(0001)-oriented layered hexagonal MgMoN2 surface by r2SCAN+rVV10 (remark: may be polar) → surface energy 4.06 J/m²
Cs3AsO in Cm, interstitial H by r2SCAN, against HSE06's band edges → defect's donor level, below the conduction-band bottom 0.32 eV, defect's acceptor level, above the valence-band top 0.79 eV, defect's deepest level, from the nearer band edge 0.32 eV, formation energy of interstitial H⁺ at the valence-band top -0.04 eV
Mg3Al2Si3O12 in Ia-3d by DFT (r2SCAN) → bulk modulus 175 GPa [experiment: bulk modulus 169 GPa (pyrope, 300 K)]
HgZn2BeTe4 in P-42m by r2SCAN+rVV10 → binding energy of a hydrogen-like acceptor 28.7 meV, orbital radius of a hydrogen-like acceptor 20.5 Å, static permittivity that screens a point charge 12.0
LiCaAlN2 in Pmc21 by DFT (r2SCAN) → density 3.06 g/cm³, energy above competing phases 117 meV/atom, cohesive energy 4.47 eV/atom
Zn5O4S in I-4 by DFT (r2SCAN) → volume 13.0 Å³ per atom
NaLiMg2Zn2Al2Te8 in P-4 by DFT (r2SCAN) → shear modulus 14 GPa, Young's modulus 38 GPa
LiGdHg10Se4S8 in Pc by r2SCAN+rVV10 → shear modulus 11 GPa, Young's modulus 30 GPa
TlCl in Pm-3m by r2SCAN+rVV10 → shear modulus 13 GPa, Young's modulus 35 GPa [experiment: shear modulus 9.3 GPa, Young's modulus 24 GPa]
Hf7O11N2 in P1 by hybrid DFT (HSE06) → calculated band gap 5.03 eV
(001)-oriented TaNbIr surface in Cmmm by DFT (r2SCAN) (remark: on the first side of (001), next to Nb and Ta) → barrier to splitting gaseous CH4 in r2SCAN 0.31 eV, barrier to splitting adsorbed CH4 in r2SCAN 0.56 eV, transition-state energy for splitting CH4 in r2SCAN 0.31 eV, energy of CH4's fragments side by side in r2SCAN -0.63 eV
KNa2Zr5Ni4Cu2Sn6 in P3m1 by DFT (r2SCAN) → energy of formation -0.52 eV per atom
La3ScSe in P4/nmm, (001) surface by r2SCAN+rVV10 → surface energy 0.66 J/m²
BiCuSI2 in P3m1 by r2SCAN+rVV10 → energy of formation -0.37 eV per atom
Ti4AlPbC2 in P63/mmc by DFT (r2SCAN) → density 6.32 g/cm³, energy above competing phases 28 meV/atom, cohesive energy 5.75 eV/atom, states at Fermi level 0.35 per eV per atom
Hf3ZrC3N in P63mc by DFT (r2SCAN) → elongation of the equilibrium shape 1.41, flatness of the equilibrium shape 1, share of the equilibrium shape on its main form of face 44 %, mean surface energy of the equilibrium shape 2.53 J/m², formation energy of a 5 nm particle -1.026 eV per atom, sphericity of the equilibrium shape 0.92